Computed values

| Compound | Space group | Theory | Volume [Å³/atom] |
|---|---|---|---|
| FeV4W3 | Im-3m | PET-OMat-S (machine-learned potential) | 14.0 |
| SeTeTi | P-3m1 | BEEF-vdW | 25.7 |
| Ba4N2Se | Cmcm | r2SCAN meta-GGA | 28.7 |
| CdTiWO6 | P312 | r²SCAN+rVV10 | 11.9 |